Computed values

## amorphous InGaZnO4 quenched at 3 K/ps, O atom (of a hydroxyl; neighbours Ga at 1.84 Å (which has 4 O), In at 2.12 Å (5 O); H at 1.004 Å; 1.0 Å from the defect) at interstitial H (charge +1; as a hydroxyl; nearest metals Ga at 2.4 Å, In at 2.6 Å, Zn at 2.7 Å, Zn at 2.7 Å and Ga at 2.9 Å)
HSE06 on r2SCAN geometries results
remark: such values missed their lab check; a learned potential made the glass; the sign means little, as η is near 1
nuclear quadrupole coupling constant C_Q of ¹⁷O: 5.69 MHz
quadrupolar asymmetry: 0.76

## platinum dialuminide (100) (No. 225), fluorite-type structure, 17.7 Å slab, relaxed in the 1×1 cell, cut between atomic planes 1.47 Å apart, with Pt outermost on one side and Al on the other, on the side cut with Pt outermost, for the outermost Pt atom
r2SCAN meta-GGA results
z − z_bulk (z along the outward surface normal): -0.18 Å
in-plane displacement from the bulk position: 0.00 Å
QTAIM atomic charge: -2.04 e
nearest Pt–Al separation: 2.462 Å

## reaction ScCl2(SH)(g) + e⁻ → ScCl2⁺(g) + SH⁻(g) + e⁻
B2GP-PLYP-D3(BJ)//ωB97X-D3(BJ) results
remark: not checked against measurements
minimum energy thermochemically required for the reaction at 0 K: 8.94 eV

## a-SiO2 (4.1 OH/nm²), reaction O-H* + Ru(tmm)(CO)3 → O-Ru(CO)3(tmm·H)* (Ru(tmm)(CO)3 = tricarbonyl(trimethylenemethane)ruthenium) at a full inhibitor layer of butanoic acid (bound by nPrCOOH + OH* → C4H7O2* + H2O; 3.4 per nm²), less one molecule per cell,, 1.45 nm² supercell
ωB97M-V//r2SCAN+rVV10 results
remark: not checked against measurements; an unconfirmed saddle; one patch of a glass that a learned potential made; the slab has a lower form
transition-state energy relative to the separated reactants: 0.37 eV
ETS − EIS, with the adsorbed state as initial state (IS): 1.03 eV
transition-state destabilization by the inhibitor (positive if raised), inhibited minus uninhibited surface at their respective best sites: 0.24 eV